DFT results

r2SCAN meta-GGA gives ordered Mg<sub>0.25</sub>Cd<sub>0.25</sub>Zn<sub>0.5</sub>O [P-42m] a formation enthalpy of -1.79 eV/atom.
rVV10 gives V2Te [P4/nmm] a cell volume per atom of 18.8 A^3/atom.
r2SCAN meta-GGA predicts that ZnTi2Mo [P4/mmm] has a ρ<sub>ab</sub> (phonon-limited, 300 K) of 30.39 μΩ·cm, a c-axis resistivity due to electron-phonon scattering at 300 K of 39.08 μΩ·cm, a λ<sub>e</sub>-ph of 0.607 and an average distance an electron travels between collisions at 300 K of 3.195 nm.
optPBE-vdW gives ordered BeZn<sub>0.5</sub>Cd<sub>0.5</sub>Te<sub>2</sub> [Pm] a bulk elastic modulus of 45 GPa.